r2SCAN+rVV10 predicts that monoclinic Al2Te3 (#9) has a κL along the highest-κ direction at room temperature (r2SCAN, BTE) of 4.14 W m⁻¹ K⁻¹.
r2SCAN+rVV10 gives monoclinic Ag2CdSnTe3Se (#8) a κL along the highest-κ direction at room temperature (r2SCAN, BTE) of 0.80 W m⁻¹ K⁻¹.
DFT-r2SCAN gives CdAl4As4S (Cm) (temperature: 300, grain: 20) a κL along the highest-κ direction at room temperature (r2SCAN, BTE) of 15.37 W m⁻¹ K⁻¹, a κL (avg., isotopically pure, 300 K, r2SCAN-BTE) of 11.88 W m⁻¹ K⁻¹, a Γ_4ph/Γ_total of heat-carrying phonons at room temperature (r2SCAN, BTE) of 12.4 %, a Λ50 at room temperature (phonon BTE, r2SCAN) of 178.2 nm, a lattice contribution to the thermal conductivity along a at room temperature (Boltzmann transport, r2SCAN functional) of 10.14 W m⁻¹ K⁻¹ and a lattice thermal conductivity along the b axis at room temperature (BTE, r2SCAN) of 15.37 W m⁻¹ K⁻¹.
r2SCAN+rVV10 predicts that defect chalcopyrite HgGa2Te4 has a κL along the highest-κ direction at room temperature (r2SCAN, BTE) of 1.94 W m⁻¹ K⁻¹.
DFT-r2SCAN gives PrGaO3 (Pnma) a κL along the highest-κ direction at room temperature (r2SCAN, BTE) of 6.49 W m⁻¹ K⁻¹.
DFT-r2SCAN predicts that monoclinic Zn3SeS2 (#9) has a κL along the highest-κ direction at room temperature (r2SCAN, BTE) of 19.31 W m⁻¹ K⁻¹ and a lattice thermal conductivity enhancement on isotopic purification at room temperature (r2SCAN) of 5.06 %.
DFT-r2SCAN predicts that orthorhombic Mg2PN3 (#36) has a κL along the highest-κ direction at room temperature (r2SCAN, BTE) of 30.62 W m⁻¹ K⁻¹ and a lattice thermal conductivity enhancement on isotopic purification at room temperature (r2SCAN) of 2.53 %.
DFT-r2SCAN predicts that c-BP has a κL along the highest-κ direction at room temperature (r2SCAN, BTE) of 469.91 W m⁻¹ K⁻¹.
r2SCAN+rVV10 predicts that triclinic In3AsSe6 (#2) has a κL along the highest-κ direction at room temperature (r2SCAN, BTE) of 1.33 W m⁻¹ K⁻¹.
DFT-r2SCAN gives tetragonal Mg4TeSe2S (#121) (temperature: 300) a κL along the highest-κ direction at room temperature (r2SCAN, BTE) of 11.21 W m⁻¹ K⁻¹, a κL (avg., isotopically pure, 300 K, r2SCAN-BTE) of 11.67 W m⁻¹ K⁻¹, a Γ_4ph/Γ_total of heat-carrying phonons at room temperature (r2SCAN, BTE) of 10.2 %, a Λ50 at room temperature (phonon BTE, r2SCAN) of 150.6 nm, a lattice contribution to the thermal conductivity along a at room temperature (Boltzmann transport, r2SCAN functional) of 11.21 W m⁻¹ K⁻¹ and a lattice thermal conductivity along the b axis at room temperature (BTE, r2SCAN) of 11.21 W m⁻¹ K⁻¹.
DFT-r2SCAN gives ZnRh2O4 (Fd-3m) a κL along the highest-κ direction at room temperature (r2SCAN, BTE) of 52.40 W m⁻¹ K⁻¹ and a lattice thermal conductivity enhancement on isotopic purification at room temperature (r2SCAN) of 4.17 %.
DFT-r2SCAN predicts that Ga3AlN4 (Pmn21) (temperature: 300) has a κL along the highest-κ direction at room temperature (r2SCAN, BTE) of 135.50 W m⁻¹ K⁻¹, a κL (avg., isotopically pure, 300 K, r2SCAN-BTE) of 140.83 W m⁻¹ K⁻¹, a Γ_4ph/Γ_total of heat-carrying phonons at room temperature (r2SCAN, BTE) of 3.0 %, a Λ50 at room temperature (phonon BTE, r2SCAN) of 645.3 nm, a lattice contribution to the thermal conductivity along a at room temperature (Boltzmann transport, r2SCAN functional) of 129.15 W m⁻¹ K⁻¹ and a lattice thermal conductivity along the b axis at room temperature (BTE, r2SCAN) of 129.72 W m⁻¹ K⁻¹.
r2SCAN+rVV10 gives InSbTe3 (P21/m) (temperature: 300) (remark: without scattering by electrons) a κL along the highest-κ direction at room temperature (r2SCAN, BTE) of 1.64 W m⁻¹ K⁻¹, a κL (avg., isotopically pure, 300 K, r2SCAN-BTE) of 1.20 W m⁻¹ K⁻¹, a lattice contribution to the thermal conductivity along a at room temperature (Boltzmann transport, r2SCAN functional) of 1.43 W m⁻¹ K⁻¹, a lattice thermal conductivity along the b axis at room temperature (BTE, r2SCAN) of 1.64 W m⁻¹ K⁻¹ and a κL,c(300 K) from DFT (r2SCAN) + phonon BTE of 0.51 W m⁻¹ K⁻¹.
DFT-r2SCAN gives cotunnite HfO2 a κL along the highest-κ direction at room temperature (r2SCAN, BTE) of 8.72 W m⁻¹ K⁻¹.
DFT-r2SCAN gives triclinic Ca2ZrTiSi2O10 (#2) a κL along the highest-κ direction at room temperature (r2SCAN, BTE) of 3.78 W m⁻¹ K⁻¹.
DFT-r2SCAN predicts that LiNbO3-type FeInO3 (R3c) (temperature: 300) (remark: without scattering by spins) has a κL along the highest-κ direction at room temperature (r2SCAN, BTE) of 11.00 W m⁻¹ K⁻¹, a κL (avg., isotopically pure, 300 K, r2SCAN-BTE) of 10.92 W m⁻¹ K⁻¹, a lattice contribution to the thermal conductivity along a at room temperature (Boltzmann transport, r2SCAN functional) of 11.00 W m⁻¹ K⁻¹, a lattice thermal conductivity along the b axis at room temperature (BTE, r2SCAN) of 11.00 W m⁻¹ K⁻¹ and a κL,c(300 K) from DFT (r2SCAN) + phonon BTE of 10.73 W m⁻¹ K⁻¹.